First-principles data

1. zinc blende AlAs in No. 216, Mo substitutional on Al (MoAl), defect charge +1, spin magnetic moment 2 μB: DFT-r2SCAN interatomic separation r(Mo-As) for the 4 As atoms closest to Mo 2.48 Å, harmonic molybdenum–arsenic stretch constant for the 4 closest arsenic atoms 8.4 eV/Å²
2. Mo in No. 229, substitutional Si dopant (SiMo): LAK + defect scattering theory residual resistivity per atomic percent in the dilute limit 7.14 μΩ cm per at.%
3. gaseous FeI2(CO)3, name: tricarbonyldiiodoiron: ωB97X-D3(BJ) (remark: a ground state's spin is unsure) minimum Hirshfeld spin population of an individual coordinated CO -0.03, highest Hirshfeld spin population on one carbonyl ligand 0.04
4. H interstitial in amorphous In-Ga-Zn-O (In:Ga:Zn = 3:1:2), realization no. 5 of the 168-atom cell: DD-PBE0 + transition-state theory with r2SCAN prefactors (remark: a learned potential made the glass; the activation energy is too high, to judge by measurements; the highest saddle's energy is only estimated) base-10 logarithm of the defect diffusivity in cm²/s at 100 °C in the +1 charge state -16.9, base-10 logarithm of the defect diffusivity in cm²/s at 200 °C in the +1 charge state -13.6, base-10 logarithm of the defect diffusivity in cm²/s at 300 °C in the +1 charge state -11.5, base-10 logarithm of the defect diffusivity in cm²/s at 400 °C in the +1 charge state -10.0